When La2Ni2Rh (Immm, no. 71) is calculated with r2SCAN, the resistivity times mean free path along worst axis is 19.9 ×10⁻¹⁶ Ω m².
When Ca3IrCu (Pmmn) is calculated with r2SCAN, the reflectance (450 nm) is 43 %, the reflectance (550 nm) is 49 %, the reflectance (633 nm) is 49 % and the reflectance (650 nm) is 50 %.
We ran r²SCAN+rVV10 shifted to the HSE06 gap on SrCaAuAs (F-43m) and found that its direct absorption at 589 nm is 36 per μm and its efficiency of an ideal solar cell 0.5 μm thick by direct absorption is 18.0 %.
We ran r²SCAN+rVV10 on MgBeSn2As4 (I-4, no. 82) and found that its hole mass (in the ab plane) is 0.38 m_e and its hole mass (along c) is 0.47 m_e.